Q: What does r²SCAN+rVV10 give for a t-HfO2 (100) slab in vacuum (P42/nmc, 7 cation layers) (indexed with a = 3.6 Å, b = 3.6 Å, c = 5.2 Å, no adsorbates) (remark: not checked against measurements)?
A: The average bond length of 3-fold coordinated surface O is 2.14 Å and the average Bader charge on surface O atoms bonded to 3 cations is -1.32 e.

Task: estimate the r²SCAN+rVV10 result for a t-Hf0.5Zr0.5O2 (101) slab in vacuum (P42/nmc, 3 cation layers) (hkl for a 3.6 × 3.6 × 5.2 Å cell, Hf/Zr planes alternating, 4 × (O → 2 F) per face per 45 Å²) (remark: not checked against measurements; the film left that phase as it relaxed, and what it became depends on the search; the phase may yet survive in DFT).
Answer: mean d(M–O_3c) on the lower-E_vac face 2.09 Å, average Bader charge of 3-fold cation-coordinated oxygen at the lower-vacuum-level surface -1.30 e, mean d(M–O_4c) on the lower-E_vac face 2.25 Å and average Bader charge of 4-fold cation-coordinated oxygen at the lower-vacuum-level surface -1.30 e